compound	symmetry	system	method	remark	result
HCOOH(ad) on a Ru(0001) slab preloaded with 1.9 C5H4Et groups per nm²	-	1.59 nm² of surface per periodic cell	rev-vdW-DF2	-	shortest bond from adsorbate O to surface Ru 2.19 Å; longest O-C bond length within the adsorbate 1.31 Å; C-H bond length within the adsorbate 1.10 Å; O-H bond length within the adsorbate 1.05 Å
monoclinic HfO2 with a fluorinated (001) face carrying bridging fluorine at an areal density of 7.6 nm⁻²	-	surface O atom (bonded to 2 Hf; 0.2 Å below the surface's top heavy atom; one of 4 alike)	r2SCAN on r2SCAN+rVV10 geometries	one of several forms of this termination; the surface is metastable, as it has a lower form	Bader charge of O (ground state) -1.17 e; Bader charge of O (with the core hole, counting its charge) -0.70 e
one Ni atom filling a single Ti vacancy 1.0 Å beneath the Si-terminated (111) facet of TiSi2 (C54)	-	indexed with a < b < c	rev-vdW-DF2	the clean surface is partly reconstructed	height of Ni above the clean surface's top atoms -1.27 Å; displacement of Ni from the lattice site 0.34 Å; distance from Ni to the nearest Si 2.36 Å; Bader charge of Ni -0.39 e; largest displacement of a host atom 0.36 Å
bare a-InGaZnO4	-	Ta atom (bonded to 5 N, and to O of the surface) of intact adsorbed Ta(NMe2)5, coverage = 0.86/nm2	r2SCAN on r2SCAN+rVV10 geometries	one small patch, and a learned potential made the glass; partly dissociated, with a bond stretched by over 18%; at best metastable, as a reacted form is lower; a bond of the surface opens	Bader charge of Ta (ground state) 2.64 e; Bader charge of Ta (with the core hole, counting its charge) 2.38 e; adsorbate's gain of Bader electrons with the core hole (which overstates the charge transfer) 0.30
β-phase Si3N4(0001) with 6.0 OH and 6.0 NH per square nanometre and TaCl5 adsorbed on it	-	molecular adsorption, coverage 0.67 nm⁻²	r2SCAN+rVV10	the surface is metastable, as it has a lower form; a bond of the surface opens	deformation energy of the surface 1.79 eV; deformation energy of the adsorbate 1.11 eV; interaction energy of the deformed adsorbate and surface -4.38 eV; nonlocal dispersion term of the adsorption energy -0.53 eV; zero-point energy change on adsorption 0.02 eV; highest harmonic wavenumber of the adsorbate 422 cm-1
amorphous In-Ga-Zn oxide (In:Ga:Zn = 2:3:1)	-	Ga atom (bonded to 4 O; 3.60 Å from the defect) at an O vacancy holding one H (charge +1; as H on metal; the missing O was bonded to 1 In and 2 Ga; nearest metals Ga at 1.7 Å, In at 2.0 Å, Ga at 2.8 Å, Ga at 2.9 Å and Ga at 3.3 Å)	HSE06 on r2SCAN geometries	such values missed their lab check; a learned potential made the glass	quadrupole coupling C_Q of ⁷¹Ga 22.3 MHz
Ti	P6_3/mmc, No. 194	pure shear stress on the (10-10) plane in the [-12-10] direction	r²SCAN	in r2SCAN the structure is unstable, or nearly so, even before it's strained; sensitive to the electronic smearing	true shear stress (at 1.4% shear strain) 0.71 GPa; true shear stress (at 3.5% shear strain) 1.76 GPa; true shear stress (at 7% shear strain) 3.29 GPa; true shear stress (at 8.8% shear strain) 3.89 GPa; true shear stress (at 10.5% shear strain) 4.09 GPa; true shear stress (at 11.4% shear strain) 4.00 GPa
(111)-oriented silicon in which every top surface atom carries one H atom	-	etch step (*Si)3Si• + CH2F2(g) → (*Si)3SiF + CH2F(g) (the dangling bond taking F from CH2F2), computational cell spanning 1.15 nm² in the surface plane	transition-state theory on rev-vdW-DF2//r2SCAN+rVV10	r2SCAN+rVV10 missed its lab check on barriers; semilocal DFT tends to lower or remove radicals' barriers	log10 of the rate of crossing the barrier in s⁻¹ (from the gas at 1 Torr, per free site, 25 °C) -7.4; log10 of the rate of crossing the barrier in s⁻¹ (from the gas at 1 Torr, per free site, 250 °C) -2.8; log10 of the rate of crossing the barrier in s⁻¹ (from the gas at 1 Torr, per free site, 600 °C) 0.0; log10 of the rate constant of crossing the barrier in s⁻¹ (from the adsorbed state, 25 °C) 0.2; log10 of the rate constant of crossing the barrier in s⁻¹ (from the adsorbed state, 250 °C) 5.5
capture of a free electron by vapor-phase Ni(CO)2(OH2) with dissociation to Ni(CO)2⁻ + H2O	-	-	CCSD(T)//ωB97X-D3(BJ)	not checked against measurements; some of this molecule's thresholds have a large triples correction; spin-contaminated	thermochemical threshold energy at 0 K 0.26 eV
the reaction SiCl4* → SiCl3* + Cl* on Mo(321)	-	-	harmonic transition-state theory on optB88-vdW//rev-vdW-DF2	the same calculation in rev-vdW-DF2 missed its lab check on barriers; further bonds break past the saddle	log10 of the forward rate constant in s⁻¹ (200 °C) 13.0; log10 of the forward rate constant in s⁻¹ (300 °C) 13.0; log10 of the forward rate constant in s⁻¹ (400 °C) 13.0; log10 of the backward rate constant in s⁻¹ (300 °C, per site at unit coverages) -7.5; log10 of the reaction probability per collision from the gas (300 °C) 0.0
the reactant complex of the gas-phase ligand exchange Ir(MeCp)(chd) + AlCl3 → Ir(chd)Cl + Al(MeCp)Cl2	-	singlet; chd: 1,3-cyclohexadiene	ωB97X-D3(BJ)	-	Ir-C distance (bond that the reaction breaks) 2.20 Å; Ir-C Mayer bond order (bond that the reaction breaks) 1.92; Al-Cl distance (bond that the reaction breaks) 2.11 Å; Al-Cl Mayer bond order (bond that the reaction breaks) 1.15; Ir-Cl distance (bond that the reaction forms) 5.08 Å; Ir-Cl Mayer bond order (bond that the reaction forms) 0.00
dissociative electron capture by PtBr yielding Pt⁻ + Br in the gas phase	-	-	PBE0-D3(BJ)//ωB97X-D3(BJ)	not checked against measurements; includes a large, rough spin-orbit shift	thermochemical threshold energy at 0 K 1.03 eV
Rh3P2	P-4m2	r2SCAN structure	HSE	the lattice has imaginary phonons at 295 K in one or more functionals	ballistic conductance per area (across the (001) plane) 0.502 ×10¹⁵ S/m²; ballistic conductance per area (across the (100) plane) 0.476 ×10¹⁵ S/m²; ballistic conductance per area (across the (110) plane) 0.448 ×10¹⁵ S/m²; ballistic conductance per area (across the (101) plane) 0.467 ×10¹⁵ S/m²; ballistic conductance per area (across the (111) plane) 0.448 ×10¹⁵ S/m²
α-quartz SiO2(0001) with 9.7 geminal silanols per nm²	-	reaction O-H* + SiMe3(NMe2) → O-SiMe3* + HNMe2 (first ligand exchange), 1.44 nm² cell	RPBE//r2SCAN+rVV10	r2SCAN+rVV10 missed its lab check on barriers	activation barrier (from the adsorbed state) 1.05 eV; transition-state energy (relative to the separated reactants) 1.12 eV; reverse barrier (from the adsorbed products) 1.34 eV; overall barrier (largest rise from any state to a later one, desorption included) 1.12 eV
transition structure for gas-phase silyl-group transfer between Hf(CH3O)4 and SiH4 to form Hf(CH3O)3(SiH3) and CH3OH	-	reaction path with 2S+1 = 1	ωB97X-D3(BJ)	-	H-O distance (forming bond) 1.16 Å; H-O Mayer bond order (forming bond) 0.49
the gas-phase ion-pair formation e⁻ + MoO2FCl → MoOFCl⁺ + O⁻ + e⁻	-	-	r2SCAN-D4//ωB97X-D3(BJ)	not checked against measurements	thermochemical threshold energy at 0 K 14.18 eV
isolated neutral Co–Cd diatomic system	-	energies in the center-of-mass system, collision at zero impact parameter, lowest state found	scalar-relativistic LDA	not checked against measurements	distance of closest approach (at 1 eV) 1.936 Å; distance of closest approach (at 3 eV) 1.805 Å; distance of closest approach (at 10 eV) 1.580 Å; distance of closest approach (at 30 eV) 1.345 Å; distance of closest approach (at 100 eV) 1.078 Å; distance of closest approach (at 300 eV) 0.833 Å
ZrN	Fm-3m, No. 225	randomly distributed substitutional H on N sites, 6% of N sites, equivalent to 2.9 per 100 total lattice sites, no thermal vibrations, isotropic average	PBEsol + Kubo-Greenwood	not checked against measurements	residual resistivity 31.6 μΩ cm; residual resistivity per defect concentration 11 μΩ cm per % of sites
freestanding Hf0.5Zr0.5O2 membrane with (110) faces and 6 cation layers, derived from the tetragonal P42/nmc polymorph	-	indexed on a 3.6 × 3.6 × 5.2 Å cell, Hf and Zr in alternate planes, with 1 × (3 O replaced by 2 N) on each face per 26 Å² cell	r2SCAN+rVV10	not checked against measurements; the film left that phase as it relaxed, and what it became depends on the search	mean cation Bader charge in cation layer 1 (counted from the face with the higher vacuum level) 2.47 e; mean cation Bader charge in cation layer 2 (counted from the face with the higher vacuum level) 2.57 e; mean cation Bader charge in cation layer 3 (counted from the face with the higher vacuum level) 2.67 e; mean cation Bader charge in cation layer 4 (counted from the face with the higher vacuum level) 2.67 e; mean cation Bader charge in cation layer 5 (counted from the face with the higher vacuum level) 2.57 e; mean cation Bader charge in cation layer 6 (counted from the face with the higher vacuum level) 2.47 e
gas-phase electron–IrF2Cl2 collision process yielding the IrFCl2⁺ fragment ion, a neutral F atom and 2 free electrons	-	-	PBE0-D3(BJ)//ωB97X-D3(BJ)	not checked against measurements; a ground state's spin is unsure	thermochemical threshold energy at 0 K 13.13 eV
O vacancy in amorphous In–Ga–Zn–O with a cation ratio In:Ga:Zn of 3:1:1	-	Δμ = 0 relative to ½O2, E_F = CBM, sample 3 with 168 atoms	HSE	a learned potential made the glass; not checked against measurements	formation energy at the most stable site (charge +2) 1.70 eV; formation energy at the most stable site (charge 0) 2.18 eV
bare Cu(111) surface	-	ordered monolayer of the thiol C12H10S (R-SH → RS* + ½ H2, R = biphenyl-4-yl), grafting density 4.55 molecules/nm², 2 per simulation cell	rev-vdW-DF2	not checked against measurements	work function of the uncoated surface 5.06 eV
AlF3 adsorbed on Al-terminated Al3Ti(110)	-	-	RPBE//rev-vdW-DF2	the same calculation in rev-vdW-DF2 missed its lab check on binding energies	harmonic free energy of adsorption at 10 Pa (200 °C) -0.32 eV; harmonic free energy of adsorption at 10 Pa (300 °C) -0.06 eV; harmonic free energy of adsorption at 10 Pa (400 °C) 0.19 eV
amorphous In-Ga-Zn oxide (In:Ga:Zn = 1:3:2)	-	Ga atom (bonded to 5 O; to 4 O without the defect; 3.33 Å from the defect) at an O vacancy holding two H (charge 0; as two H on metals; the missing O was bonded to 1 Ga and 3 Zn; nearest metals Ga at 1.8 Å, Zn at 2.0 Å, Zn at 2.2 Å, Zn at 2.2 Å and Ga at 3.0 Å)	r²SCAN	not checked against measurements; a learned potential made the glass; with the core hole its sign may differ	initial-state Ga 1s binding-energy shift (relative to its element's mean in the defect-free film) -0.17 eV; initial-state Ga 1s binding-energy shift (relative to the same atom without the defect) -0.22 eV
acid hydrolysis of the Si–N bond in the silicon nitride cluster model Si(OH)2F-NHSiH3 by H3O⁺ in aqueous solution	-	plus 3 explicit H2O, etchant conc. 1 M, proceeding associatively	ωB97M-V/C-PCM//B3LYP-D4	this method missed its lab check	Gibbs energy of the reactant complex relative to the separated reactants (25 °C) 31.2 kJ/mol; Gibbs energy of the first transition state relative to the separated reactants (Si-O forms, 25 °C) 37.4 kJ/mol; Gibbs energy of the first intermediate relative to the separated reactants (adduct, 25 °C) 19.0 kJ/mol; Gibbs energy of the second transition state relative to the separated reactants (H transfer, 25 °C) 25.2 kJ/mol; Gibbs energy of the second intermediate relative to the separated reactants (adduct, 25 °C) 27.1 kJ/mol; Gibbs energy of the third transition state relative to the separated reactants (Si-N breaks, 25 °C) 36.8 kJ/mol
clean α-Al2O3(0001)	-	C atom (in CH3Ga; bonded to 3 H and Ga) of reacted GaMe3 (split into CH3Ga (on O) and 2 × CH3 (on Al)), coverage = 0.73/nm2	PBEsol ΔSCF on r2SCAN+rVV10 geometries	its lab check passed, but had no case like this; other products may be lower	core-level C 1s binding energy (from the vacuum level of the adsorbate-free surface, calibrated to one measured line) 289.21 eV
aqueous cleavage of the Al-O bond of Al(OH)2(H2O)-OSi(OH)3 (a cluster model of a silicate of Al) by HF2⁻ with NH4⁺	-	1 M pre-complexed etchant, +3 explicit H2O, new metal-ligand bond forms first	ωB97M-V/C-PCM//B3LYP-D4	this method missed its lab check; in ωB97M-V/SMD it lies below a neighboring minimum, so is no barrier from that side; includes the metal's uptake of water; the metal may hold too few waters; forms with a further bridge, which can be much lower, were left out	Gibbs energy of the fourth transition state relative to the separated reactants (Al-O breaks, 25 °C) -59.5 kJ/mol
Ge(SiH3)(OH)2-SiH3 cluster model of SiGe at the second transition state of NH3-mediated Ge–Si bond hydrolysis in water	-	3 further explicit waters, etchant at 1 mol/L, associative path; at this point: Ge-Si breaks	ωB97M-V/SMD//B3LYP-D4	the vibrations don't confirm a saddle	Ge-Si Wiberg bond order (bond to the leaving group) 0.10; intrinsic atomic orbital charge on the central Ge 1.28 e; intrinsic atomic orbital charge on the leaving Si -0.30 e
Al-doped, O-deficient tetragonal Hf0.5Zr0.5O2 (P42/nmc) with Al on 6.25% of cation sites and compensating vacancies on 1.56% of O sites	-	Hf15Zr15Al2O63 SQS supercell, one configuration, matched to the polar phase's (001) plane at -3% biaxial strain, own lowest-energy orientation	GGA-PBEsol	not checked against measurements; the tetragonal cell is distorted, and is tetragonal only on average	shortest edge of the pseudocubic cell 4.864 Å; middle edge of the pseudocubic cell 5.073 Å; longest edge of the pseudocubic cell 5.249 Å
*CH3NH → *CH3N + *H on NbSi2(10-12) (Si-terminated)	-	-	optB88-vdW//rev-vdW-DF2	not checked against measurements	reaction energy (each species adsorbed separately) -0.21 eV
GeSi3	P-4m2	Te on Ge's site, an ordered alloy	HSE	a less sure level; may be too deep; this method missed its lab check	transition level above valence band (+2/+1) 0.56 eV; transition level below conduction band (+2/+1) 0.36 eV
the gas-phase dissociative electron attachment e⁻ + BMe(OMe)2 → B(OMe)2⁻ + CH3	-	-	B2GP-PLYP-D3(BJ)//ωB97X-D3(BJ)	not checked against measurements	thermochemical threshold energy at 0 K 4.06 eV